First-principles data

According to vdW-DF-cx, Al4NP3 in Cm (remark: doubtful: it includes the strain energy of another functional's geometry) has an energy of formation of -0.7 eV/atom.

At the OFR2 level, YTiB4 in P6/mmm shows an energy of formation of -0.8 eV/atom.

At the GGA-PBEsol level, Zn6S5Se in P3m1 shows an energy of formation of -0.8 eV/atom.

At the HSE level, C2Mo4PZn in P-6m2 shows an energy of formation of -0.1 eV/atom.

At the SOGGA level, Ga2Nb3 in P4/mbm shows an energy of formation of -0.4 eV/atom.

At the HSE level, CInOY in R-3m shows an energy of formation of -1.2 eV/atom.

According to MACE-MPA-0 (machine-learned potential), ordered Cd0.4Zn0.6S0.4Se0.6 in Imm2 has an energy of formation of -0.7 eV/atom.

At the vdW-DF-cx level, C3NTi4V4 in I4mm (remark: doubtful: it includes the strain energy of another functional's geometry) shows an energy of formation of -0.9 eV/atom.